Calculated properties

| crystal | space group | theory | mean bond length at the Se site for 4-fold coordination [Å] | mean bond length at the Te site for 4-fold coordination [Å] |
|---|---|---|---|---|
| HgMgTeSe | Cm | HSE06 | 2.639 | 2.807 |